Within MACE-MPA-0 (machine-learned potential), HfTi2Te5Se [Cc] (remark: doubtful: it includes the strain energy of another functional's geometry) is found to have a mixing enthalpy with respect to P-31c HfTi2Se6 and P-31c HfTi2Te6 of -4.817 meV/atom.